DFT results

MgZrTa2O8 (P2), neutral O vacancy (site 1 of 4), 24-atom cell by PBEsol -> calculated widest gap near the Fermi level 2.490 eV, calculated gap between filled and empty levels 1.034 eV